| Crystal | System | Functional | Remark | log10(equilibrium coverage) of the molecularly adsorbed species at 250 °C, as a fraction of sites and with reactions neglected |
|---|---|---|---|---|
| W(110), with half a layer of O in threefold hollows (2×1) | HfCl4 adsorbed on a full inhibitor layer of butanethiol (bound by BuSH → C4H9S* + ½ H2; 5.3 per nm²), less one molecule per cell,, 1.70 nm² cell, gas at 10 Pa | transition-state theory on rev-vdW-DF2//r²SCAN+rVV10 | not checked against measurements; the adsorbed precursor has a lower state, perhaps behind a barrier; the reference layer relaxed to a lower form; with estimated vibrations | -9.2 |